Simulation summary

β-Si3N4, chromium-for-silicon substitution, charge +1, spin 1/2, about Cs symmetry, nucleus: Cr with 4 N at 1.77 to 1.79 Å, part of the defect and with the most spin; r2SCAN on HSE06 geometries (remark: not checked against measurements); C_Q(⁵³Cr) 17.2 MHz
bare, unpassivated (0001) surface of the α polymorph of Al2O3, surface Al atom (bonded to 3 O, and to Br of the adsorbate; 0.5 Å above the adsorbate-free surface's top heavy atom) beside reacted HBr (split into Br (on Al) and H (on O)), adsorbate coverage of 0.73 per nm²; r2SCAN ΔSCF on r2SCAN+rVV10 geometries (remark: its lab check passed, but had no case like this; other products may be lower); XPS chemical shift of Al 2p3/2 from the substrate component 0.01 eV; Al 2p3/2 initial-state shift vs. the substrate line -0.25 eV; ΔBE_final(Al 2p3/2) vs. substrate peak 0.26 eV
amorphous gallium-zinc oxide (5:1 Ga:Zn), Ga atom (bonded to 4 O; 3.56 Å from the defect) at interstitial H (charge -1; as H on metal; nearest metals Zn at 1.7 Å, Ga at 1.7 Å, Zn at 3.1 Å, Ga at 3.2 Å and Zn at 3.2 Å); r2SCAN meta-GGA (remark: such values missed their lab check; a learned potential made the glass; usually not the lowest form at this charge; includes a lasting rearrangement of the glass; the sign means little, as η is near 1); ⁷¹Ga quadrupole coupling constant (C_Q) 15.3 MHz; asymmetry parameter η of the electric field gradient tensor 0.96
Li2La2Si3 (Cmcm), after r2SCAN structural relaxation, unit cell with a < c < b; HSE06 + Boltzmann transport with a constant mean free path (remark: the same calculation in r2SCAN missed its lab check; the mean Hall coefficient's sign depends on the scattering that is assumed; so anisotropic that a polycrystal's value can lie far from the mean); low-field ordinary Hall constant at 295 K for a field applied along the a direction (positive if hole-like) -56.9 ×10⁻¹⁰ m³/C; initial slope dρ_H/dB of the ordinary Hall resistivity for B ∥ b at 295 K (negative if electron-like) 4.46 ×10⁻¹⁰ m³/C; initial slope dρ_H/dB of the ordinary Hall resistivity at 295 K for B ∥ c (negative if electron-like) -6.46 ×10⁻¹⁰ m³/C; ordinary ⟨R_H⟩ (295 K, B → 0, orientation average) -19.6 ×10⁻¹⁰ m³/C
one W atom on suspended single-layer 1H-MoSe2 with two adjacent Se2 double vacancies, each an empty column; r2SCAN+rVV10 (remark: this method missed its lab check; a lower state that displaces an atom of the sheet isn't counted); −ΔE_ads at the most stable site, relative to the free atom 6.58 eV; lowest-energy-site energy with respect to bulk tungsten 1.78 eV; lowest-energy-site energy with respect to an adatom on the pristine monolayer -4.99 eV
reaction of the SiO2 model cluster Si(OSiH3)2(OH)-OSiH3 with two molecules of HF in water that breaks the Si–O bond, extra explicit H2O: 3, etchant: 1 mol/L, preassociated, mechanism: associative; ωB97M-V/C-PCM//B3LYP-D4 (remark: this method missed its lab check); G_rel of the reactant complex (RC) at 25 °C, with the infinitely separated reactants set to zero 37.0 kJ/mol; Gibbs free energy change at 25 °C from the separated reactants to transition state 1 (Si-F bond-forming step) 72.2 kJ/mol; G_rel of the 1st intermediate (adduct, T = 25 °C, referenced to separated reactants) 63.0 kJ/mol; Gibbs free energy of the second intermediate (adduct) relative to the separated reactants at 25 °C 51.9 kJ/mol; Gibbs free energy of the product complex relative to the separated reactants at 25 °C 26.0 kJ/mol
amorphous MoO3 with 4.1 OH per nm² (a model of molybdenum's native oxide), reaction Mo(NtBu)2(NMe2)2 → Mo(NtBu)2(NMe2)* + NMe2* (Mo(NtBu)2(NMe2)2 = bis(tert-butylimido)bis(dimethylamido)molybdenum), 1.46 nm² cell, gas at 10 Pa; transition-state theory on rev-vdW-DF2//r2SCAN+rVV10 (remark: this method missed its lab check on sticking probabilities; an electron probably moves on adsorption; from a constrained structure, not a true saddle; one patch of a glass that a learned potential made; the adsorbed molecule is an ion; with estimated vibrations); log10 of the rate constant from the adsorbed state in s⁻¹ at 250 °C 3.2
cyclo[CH(SiH)CHCHCHCH]/NiSi2(111) adsorption system (Si-terminated surface); rev-vdW-DF2; q_ads (Bader) -0.85 e; work function change upon adsorption at one adsorbate per 1.15 nm² -0.47 eV; highest-frequency harmonic mode of the adsorbate 3098 cm-1